| compound | space group | system | method | average In–Te bond length [Å] | average Al–Te bond length [Å] |
|---|---|---|---|---|---|
| AgIn0.25Al0.75Te2 | I-42d | random alloy | r2SCAN+rVV10 | 2.79 | 2.63 |